## a Se vacancy with added F near the interface of h-BN on monolayer WSe2, 1.6 Å into the monolayer WSe2 from interface 1
HSE06+D3(BJ) results
remark: one site in one model; this method missed its lab check
isotropic W-183 hyperfine coupling of the atom with the most spin (charge state 0): 12.4 MHz

## W on Hf's site near the interface of amorphous HfO2 on monolayer WS2, 5.7 Å into the amorphous HfO2 from interface 1, at a site bonded to 6 O
HSE06+D3(BJ) results
remark: one site in one model; this method missed its lab check
isotropic W-183 hyperfine coupling of the atom with the most spin (charge state 0): -92.8 MHz

## interstitial H defect in the near-interface region of an amorphous Al2O3/monolayer WSe2 stack, ML WSe2, d = 0.4 Å from interface 2, coordinated by 1 O for q = +1 and by 1 Al for q = -1
HSE06+D3(BJ) results
remark: one site in one model; this method missed its lab check
isotropic W-183 hyperfine coupling of the atom with the most spin (charge state 0): 32.1 MHz